Computed values

| Crystal | Symmetry | Case | Theory | Remark | Result |
|---|---|---|---|---|---|
| CGe2Si | P3m1, trigonal | - | vdW-DF-cx | - | electronic DOS in a window of about ±0.2 eV centered on the Fermi energy 0.203 states/eV per atom |
| Sc6O | P-31m | at 2 GPa | WC | - | electronic DOS in a window of about ±0.2 eV centered on the Fermi energy 1.504 states/eV per atom |
| RuAg | P3m1 | on the lattice of RuIr | LDA | - | electronic DOS in a window of about ±0.2 eV centered on the Fermi energy 0.959 states/eV per atom |
| AgCu6In | P-6m2, hexagonal | - | r²SCAN+D3(BJ) | - | electronic DOS in a window of about ±0.2 eV centered on the Fermi energy 0.222 states/eV per atom |
| BiIn | P4/nmm, tetragonal | +1.6% biaxial strain in the (001) plane | WC | doubtful | electronic DOS in a window of about ±0.2 eV centered on the Fermi energy 0.328 states/eV per atom |
| AgPtScZn | F-43m, cubic | on the lattice of ScRhPtZn | r²SCAN | - | electronic DOS in a window of about ±0.2 eV centered on the Fermi energy 0.441 states/eV per atom; average Fermi velocity 6.974 10⁵ m/s; direction-averaged Drude plasma frequency 6.228 eV; direction-averaged resistivity scaling figure of merit (ρ0λ) 9.252 10⁻¹⁶ Ω m² |
| Hf2GaC | R-3m | +1.5% uniaxial strain along [11-20], other dimensions held | LDA | - | electronic DOS in a window of about ±0.2 eV centered on the Fermi energy 0.294 states/eV per atom; average Fermi velocity 6.138 10⁵ m/s |
| CsF2 | I4/mmm, tetragonal | +3.6% shear strain between [110] and [001] | mBEEF | - | electronic DOS in a window of about ±0.2 eV centered on the Fermi energy 0.626 states/eV per atom; average Fermi velocity 3.718 10⁵ m/s |
| AlAsGa4N4 | I-4m2, tetragonal | - | r²SCAN | - | electronic DOS in a window of about ±0.2 eV centered on the Fermi energy 0.071 states/eV per atom |
| MoNZr | P4/nmm, tetragonal | - | r²SCAN | - | electronic DOS in a window of about ±0.2 eV centered on the Fermi energy 0.398 states/eV per atom; direction-averaged Drude plasma frequency 5.013 eV; ab-plane unscreened plasma frequency 5.158 eV; Drude ħω_p (c-axis component) 4.707 eV; direction-averaged resistivity scaling figure of merit (ρ0λ) 12.44 10⁻¹⁶ Ω m²; basal-plane resistivity scaling figure of merit (ρ0λ) 12.20 10⁻¹⁶ Ω m² |
| Cu2PtZr | P4/mmm, tetragonal | - | r²SCAN | - | electronic DOS in a window of about ±0.2 eV centered on the Fermi energy 1.029 states/eV per atom |
| C4NbSi2Ta | P3m1, trigonal | -4.5% biaxial strain in the (10-10) plane | TM | doubtful | electronic DOS in a window of about ±0.2 eV centered on the Fermi energy 0.319 states/eV per atom |